Computed values

[PBEsol] NaAg3TiTe4 (No. 215), magnesium atom occupying a silver lattice site, 1 in 12: ΔE_sub = -0.54 eV
[SevenNet-0 (machine-learned potential)] IrO2 (P42/mnm), Re substituting for Ir, 1 in 8: ΔE_sub = -2.07 eV
[r²SCAN] BaSi2 (No. 166), germanium atom occupying a silicon lattice site (site 2 of 2), 1 in 16: ΔE_sub = -0.18 eV
[rVV10] Sn2BiTaO6 (No. 146), aluminum atom occupying a tin lattice site (site 2 of 2), 1 in 8: ΔE_sub = -0.96 eV
[SevenNet-0 (machine-learned potential)] WMo3SSe7 (No. 6), iron atom occupying a molybdenum lattice site (site 1 of 3), 1 in 12 (remark: doubtful: it includes the strain energy of another functional's geometry): ΔE_sub = 2.12 eV
[PET-OMAD-S (machine-learned potential)] skippenite (Bi2Se2Te) (No. 166), aluminum atom occupying a bismuth lattice site, 1 in 14 (remark: doubtful: it includes the strain energy of another functional's geometry): ΔE_sub = -0.50 eV
[AM05] HfCuGe2 (No. 129), yttrium atom occupying a hafnium lattice site, 1 in 8 (remark: doubtful: it includes the strain energy of another functional's geometry): ΔE_sub = 0.11 eV
[MACE-MPA-0 (machine-learned potential)] ScIn2AlN4 (No. 38), cadmium atom occupying a scandium lattice site, 1 in 4: ΔE_sub = 4.78 eV
[PET-MAD-S 1.6 (machine-learned potential)] c-Zr3N4 (I-43d), Br substituting for N, 1 in 16: ΔE_sub = 4.35 eV
[MACE-MPA-0 (machine-learned potential)] full-Heusler FeCo2Ge, magnesium atom occupying an iron lattice site, 1 in 8: ΔE_sub = -0.21 eV
[AM05] tetragonal ZrO2, platinum atom occupying a zirconium lattice site, 1 in 16 (remark: doubtful: it includes the strain energy of another functional's geometry): ΔE_sub = 9.95 eV
[BEEF-vdW] Rh4Co5 (No. 139), zinc atom occupying a cobalt lattice site (next to 8 Co and 4 Rh), 1 in 15 (remark: doubtful: it includes the strain energy of another functional's geometry): ΔE_sub = -0.28 eV
[PET-OMat-S (machine-learned potential)] B20 NiSi (No. 198), cadmium atom occupying a nickel lattice site, 1 in 16: ΔE_sub = 3.94 eV
[vdW-DF3-opt2] PbSnSSe (P2/m), Bi substituting for Pb (next to 4 S and 2 Se), 1 in 8 (remark: doubtful: it includes the strain energy of another functional's geometry): ΔE_sub = 0.82 eV
[r²SCAN+rVV10+SOC] Hf4TaNb3N8 (No. 6), tungsten atom occupying a hafnium lattice site (site 3 of 4), 1 in 8 (remark: doubtful: it includes the strain energy of another functional's geometry): ΔE_sub = 3.34 eV
[PBEsol] Mg2SiO4 (No. 141), arsenic atom occupying a magnesium lattice site, 1 in 8: ΔE_sub = 6.89 eV
[HSE06] chalcopyrite AgAlTe2, vanadium atom occupying a silver lattice site, 1 in 8: ΔE_sub = 0.38 eV
[LDA] Cu2HgSnTe4 (No. 121), germanium atom occupying a tellurium lattice site, 1 in 16 (remark: doubtful: it includes the strain energy of another functional's geometry): ΔE_sub = 1.22 eV
[r²SCAN] YZr2Zn9 (No. 12), sodium atom occupying a zirconium lattice site, 1 in 6: ΔE_sub = 1.28 eV
[r²SCAN] BaAuZn2Ge (No. 107), silver atom occupying a gold lattice site, 1 in 5: ΔE_sub = 0.88 eV
[PET-OMAD-S (machine-learned potential)] WAl5 (P6322), Ir substituting for W, 1 in 8: ΔE_sub = -0.73 eV
[N12] PdAl4Si (No. 166), zinc atom occupying an aluminum lattice site (4-fold site), 1 in 16 (remark: doubtful): ΔE_sub = 0.21 eV
[PBEsol] α-Al2O3 (No. 167), copper atom occupying an aluminum lattice site, 1 in 16: ΔE_sub = 7.21 eV
[HSE06] SrFeGa4 (No. 51), aluminum atom occupying a gallium lattice site (4-fold site), 1 in 16 (remark: doubtful: it includes the strain energy of another functional's geometry): ΔE_sub = -0.13 eV
[HSE06] AlB2-type TaB2 (P6/mmm), P substituting for B, 1 in 16: ΔE_sub = 4.19 eV
[HSE06] A15 Mo3Ir, lanthanum atom occupying a molybdenum lattice site, 1 in 24 (remark: doubtful: it includes the strain energy of another functional's geometry): ΔE_sub = 3.02 eV
[HSE06] K2H6PbO6 (No. 148), sulfur atom occupying an oxygen lattice site, 1 in 24: ΔE_sub = 2.09 eV
[PET-MAD-S 1.6 (machine-learned potential)] YSi2 (No. 191), tin atom occupying a silicon lattice site, 1 in 16: ΔE_sub = 0.93 eV
[PET-OMAD-S (machine-learned potential)] ScCu9Ga2 (No. 166), aluminum atom occupying a gallium lattice site, 1 in 8: ΔE_sub = -0.29 eV
[SevenNet-l3i5 (machine-learned potential)] ScFe6Sn6 (No. 191), gallium atom occupying a tin lattice site (site 3 of 3), 1 in 18: ΔE_sub = -0.11 eV
[r²SCAN] Ra2ScWO6 (Fm-3m), Ta substituting for W, 1 in 4: ΔE_sub = -3.35 eV
[PET-OMAD-S (machine-learned potential)] Ta3Mo5C4N4 (Cm), B substituting for C (site 3 of 3), 1 in 8: ΔE_sub = 0.54 eV